Computed values

r²SCAN gives Gd$_{2}$ZrO$_{5}$ in Cmcm, #63 a frequency of the lowest-lying optic mode at the zone centre of 82 cm-1.